## Ca<sub>8</sub>Pd (Fm-3m, no. 225)
HSE06 hybrid DFT results
average volume per atom: 40.5 A^3/atom